Simulation summary

antipolar orthorhombic (Pbca) Hf0.5Zr0.5O2 with Si on 6.25% of the cation sites, clamped to the polar phase's (111) plane at +3% biaxial strain, in its own lowest orientation, one quasi-random Hf15Zr15Si2O64 cell | PBEsol (remark: not checked against measurements) | energy relative to the monoclinic film: 91.4 meV per formula unit
tetragonal polymorph of ZrO2 (P42/nmc) with germanium replacing 6.25% of the host cations, epitaxially strained to the (111) plane of the polar phase at +3% biaxial strain, in its own lowest-energy orientation, single Zr30Ge2O64 SQS | r2SCAN (remark: the same calculation in r2SCAN+rVV10 missed its lab check; the tetragonal cell is distorted, and is tetragonal only on average) | energy relative to the monoclinic film: -4.6 meV per formula unit